Computed values

O$_2$* splitting into 2 O* on Ru(0001) precovered with 1.3 hfac per nm², 1.59 nm² cell, hfac: hexafluoroacetylacetonate; harmonic transition-state theory on RPBE//rev-vdW-DF2 (remark: an adsorbed state may be short-lived; it may split as it lands; no saddle was found on the path); lg(k$_{fwd}$/s⁻¹) at 200 °C 13.0; lg(k$_{fwd}$/s⁻¹) at 300 °C 13.1; lg(k$_{fwd}$/s⁻¹) at 400 °C 13.1